Q: What does PBEsol give for Mn substituting for Fe (site 2 of 2) in CaFe2BiO6 in R3 (25% Mn)?
A: The electronic DOS in a window of about ±0.4 eV centered on the Fermi energy is 0.370 states/eV per atom, the spin polarisation of the electronic states near the Fermi level is -34.06 %, the net μ_spin per cell is 13.66 Bohr magnetons and the largest atomic spin magnetic moment is 3.095 Bohr magnetons.

Task: estimate the r2SCAN+D3(BJ)-ATM result for a gold atom occupying a silver lattice site in orthorhombic AgCu7 in Cmmm, #65 (substitution level 1/4).
Answer: electronic DOS in a window of about ±0.4 eV centered on the Fermi energy 0.280 states/eV per atom

Task: estimate the HISS result for a fluorine atom occupying a boron lattice site in tetragonal W2B (ditungsten boride) in I4/mcm, #140 (substitution level 1/8).
Answer: electronic DOS in a window of about ±0.4 eV centered on the Fermi energy 0.448 states/eV per atom

Task: estimate the HSE06 result for a neutral Br vacancy in K2AuBr4 in P4/mmm (28-atom cell).
Answer: electronic DOS in a window of about ±0.4 eV centered on the Fermi energy 0.254 states/eV per atom

Q: What does HISS give for cubic VPdNi4 in F-43m, #216?
A: The electronic DOS in a window of about ±0.4 eV centered on the Fermi energy is 0.534 states/eV per atom.

Q: What does r2SCAN+D3(BJ)-ATM give for neutral oxygen in an interstitial position in triclinic Hf3Ta2NbC6 in P-1, #2 (24 atoms/cell)?
A: The electronic DOS in a window of about ±0.4 eV centered on the Fermi energy is 0.246 states/eV per atom.

Q: What does PBEsol give for a neutral magnesium-site vacancy (site 2 of 5) in tetragonal Mg12AuIn3 in P4/mmm, #123 (32 atoms/cell) (remark: doubtful)?
A: The electronic DOS in a window of about ±0.4 eV centered on the Fermi energy is 0.438 states/eV per atom.

Q: What does PBEsol give for a neutral molybdenum-site vacancy (next to 6 Ge and 4 Si) in monoclinic WMo2Ge3Si3 in Cm, #8 (27 atoms/cell)?
A: The electronic DOS in a window of about ±0.4 eV centered on the Fermi energy is 0.187 states/eV per atom.

Q: What does PBEsol give for a neutral cobalt-on-titanium antisite defect (site 2 of 2) in tetragonal Ti2Co2Ni2GaAl in P-4m2, #115 (32 atoms/cell)?
A: The electronic DOS in a window of about ±0.4 eV centered on the Fermi energy is 0.866 states/eV per atom, the spin polarisation of the electronic states near the Fermi level is -13.01 %, the net μ_spin per cell is 4.02 Bohr magnetons and the largest atomic spin magnetic moment is 1.214 Bohr magnetons.

Q: What does M06-SX give for trigonal SrCaSi4 in P-3m1, #164?
A: The electronic DOS in a window of about ±0.4 eV centered on the Fermi energy is 0.130 states/eV per atom.

Task: estimate the vdW-DF3-opt1 result for a neutral carbon-on-nickel antisite defect in hexagonal Ni3C (nickel carbide) in P6_322, #182 (24 atoms/cell).
Answer: electronic DOS in a window of about ±0.4 eV centered on the Fermi energy 0.679 states/eV per atom

Task: estimate the r2SCAN+rVV10 result for a neutral Si vacancy in ZrFe10Si2 in C2/m (26-atom cell).
Answer: electronic DOS in a window of about ±0.4 eV centered on the Fermi energy 0.596 states/eV per atom, spin polarisation of the electronic states near the Fermi level -28.20 %, net μ_spin per cell 47.95 Bohr magnetons and largest atomic spin magnetic moment 2.878 Bohr magnetons